First-principles data

We ran transition-state theory on rev-vdW-DF2//r2SCAN+rVV10 on methylsilane adsorbed on methylated amorphous SiO2 (a model of SiOCH), with 2.8 Si-CH3 and 1.4 OH per nm² (1.45 nm² cell) (remark: not checked against measurements; one patch of a glass that a learned potential made; the slab may have a lower form) and found that its Arrhenius E_des for intact molecular desorption at 250 °C is 0.31 eV, its decadic logarithm of the molecular desorption rate constant in s⁻¹ at 150 °C is 11.3, its decadic logarithm of the molecular desorption rate constant in s⁻¹ at 250 °C is 12.0, its decadic logarithm of the molecular desorption rate constant in s⁻¹ at 350 °C is 12.5 and its decadic logarithm of the molecular desorption rate constant in s⁻¹ at 450 °C is 12.8. We ran transition-state theory on rev-vdW-DF2//r2SCAN+rVV10 on MoO2Cl2 adsorbed on OH-terminated monoclinic HfO2(-111) (2.3 terminal and 2.3 bridging OH nm⁻²) (simulation cell cross-section 1.31 nm²) (remark: not checked against measurements) and found that its Arrhenius E_des for intact molecular desorption at 250 °C is 1.78 eV, its decadic logarithm of the molecular desorption rate constant in s⁻¹ at 150 °C is -2.8, its decadic logarithm of the molecular desorption rate constant in s⁻¹ at 250 °C is 1.3, its decadic logarithm of the molecular desorption rate constant in s⁻¹ at 350 °C is 4.0 and its decadic logarithm of the molecular desorption rate constant in s⁻¹ at 450 °C is 6.0.